DFT results

Compound	Space group	Functional	Remark	Result
orthorhombic NiPt	Pmma, #51	PBEsol	-	electrical resistivity at 300 K 7.1 micro-ohm cm
GeSb2Te4	Pbam	r2SCAN with spin–orbit coupling	The undoped crystal's own electrons and holes change the coefficient by 10 μV/K or more up to 10¹⁸ per cm³ at 300 K, up to 10²⁰ at 600 K and up to 10²⁰ at 900 K, and the second set's often at heavier doping and lower temperature too. Those values, of which some even have their sign reversed, hang on the gap, and on giving electrons and holes the same relaxation time. r2SCAN usually makes a gap too narrow. HSE06 gives these bands a gap of 0.38 eV	undoped electrical conductivity over relaxation time along the c axis at 300 K 0.12 ×10¹⁸ per Ω m s; undoped electrical conductivity over relaxation time along the c axis at 600 K 1.9 ×10¹⁸ per Ω m s; undoped electrical conductivity over relaxation time along the c axis at 900 K 6.2 ×10¹⁸ per Ω m s